We ran HSE06 on NbRuRhCu (Pmmm) and found that its compression modulus is 246 GPa.
We ran GAM on KAlSi (P-6m2) and found that its compression modulus is 34 GPa.
When Cd2Pb2SnS5 (R3m) is calculated with r2SCAN, the compression modulus is 67 GPa.
When BaSrAg2SbAs (C2/m) is calculated with PET-MAD-S 1.6+D3(BJ) (machine-learned potential), the compression modulus is 49 GPa.
We ran PET-OMAD-S (machine-learned potential) on Y3TiB8 (P6/mmm) and found that its compression modulus is 175 GPa.
When Nb2VMn3 (P4/mmm) is calculated with MACE-MPA-0 (machine-learned potential), the compression modulus is 233 GPa.
When Sr2Zn2Al (Immm) is calculated with PBEsol, the compression modulus is 37 GPa.
We ran PET-OMat-S (machine-learned potential) on HfV2N (P4/nmm) and found that its compression modulus is 201 GPa.
When SrAuIn2Ge (I4mm) is calculated with SevenNet-l3i5 (machine-learned potential), the compression modulus is 51 GPa.
When CsBiTe2 (R-3m) is calculated with LDA, the compression modulus is 32 GPa.
We ran PET-MAD-S 1.6 (machine-learned potential) on MgZnAl4O8 (R3m) and found that its compression modulus is 195 GPa.
When Na3Sr3Zn3BiAs2 (Imm2) is calculated with PET-OMat-S (machine-learned potential), the compression modulus is 30 GPa.